Task: estimate the HSE06+D3(BJ) result for C10H12Br2CuN4O2 (No. 2) (under 2 GPa).
Answer: net magnetic moment μ 0.03 μB/atom

Q: What does r2SCAN give for PtTl2F6 (No. 164)?
A: The polycrystalline shear modulus in the Voigt-Reuss-Hill approximation is 12.17 GPa, the VRH Young's modulus is 32.73 GPa, the elastic tensor component C11 is 56.64 GPa, the elastic tensor component C12 is 31.71 GPa and the elastic tensor component C13 is 25.73 GPa.

Q: What does HSE06 give for In12C2P3N (No. 1) ((001) plane strained biaxially by +2.4%, remaining dimensions unchanged)?
A: The calculated band-gap energy is 0.00 eV.

Q: What does HSE06 give for CuV2O6 (No. 2) (uniaxial strain ∥ [001]: -1%)?
A: The maximum first-shell bond length around oxygen is 1.967 Å.

Task: estimate the r2SCAN result for CsGaCl3 (No. 221) (Pm-3m starting model).
Answer: Poisson's ratio (Voigt–Reuss–Hill average) 0.298, aggregate compressional wave velocity V_P 3.876 km/s, aggregate shear-wave velocity V_S 2.078 km/s and θ_D^el 229.6 K

Task: estimate the PBEsol result for AgCu4CoSn2 (No. 25) ((010) in-plane biaxial strain of +1%).
Answer: calculated band-gap energy 0.00 eV

Task: estimate the r2SCAN result for TaNbAs2 (No. 156).
Answer: formation energy from the elements 0.17 eV atom⁻¹

Q: What does r2SCAN give for Mg2SnS2Te (No. 139)?
A: The formation energy from the elements is -0.91 eV atom⁻¹.

Q: What does r2SCAN+D3(BJ)-ATM give for SrPtCuGa2 (No. 129) ((001) plane strained biaxially by +1.5%, remaining dimensions unchanged) (remark: doubtful)?
A: The near-Fermi-level density of states (DOS, window half-width ≈ 0.2 eV) is 0.461 states/eV per atom.

Task: estimate the PET-OMat-S (machine-learned potential) result for GdCoGe3 (No. 107).
Answer: cell volume per atom 18.1 Å³ per atom

Q: What does r2SCAN give for NbSeSH (No. 160) (uniaxial strain ∥ [11-20]: -3%)?
A: The directionally averaged hole effective mass (harmonic mean) is 0.703 m0.

Q: What does WC give for HfIr5Al4 (No. 123)?
A: The near-Fermi-level density of states (DOS, window half-width ≈ 0.2 eV) is 0.227 states/eV per atom.